gas-phase insertion pathway from NbBr5 + SiH2 to Nb(SiH2Br)Br4 by ωB97M-V//ωB97X-D3(BJ) (remark: this method missed its lab check on transition metals' reaction enthalpies; the bond is only partly broken in the product) → reaction enthalpy at 298 K -237.9 kJ/mol, Gibbs energy of reaction at 100 °C and 1 bar -178.2 kJ/mol, Gibbs energy of reaction at 200 °C and 1 bar -161.8 kJ/mol, Gibbs energy of reaction at 300 °C and 1 bar -145.5 kJ/mol, Gibbs energy of reaction at 400 °C and 1 bar -129.3 kJ/mol
pristine p(2×2)-reconstructed Si(100) with buckled dimers, C atom (in C2H6N; bonded to 3 H and N; one of 2 alike) of the adsorbed product of the step SiMe3(NMe2) → SiMe3* + NMe2*, surface concentration Γ = 0.85 nm⁻² by r2SCAN+rVV10 (remark: the product may have lower forms) → shortest bond length C-H 1.09 Å, longest bond length C-H 1.10 Å, bond length C-N 1.45 Å, height above the adsorbate-free surface's top heavy atom 1.8 Å